Calculations on a (1 0 0) slab of TiAl3-type VPt3 (3.8 Å slab) with DFT (PBEsol) yield an electron work function of 5.45 eV.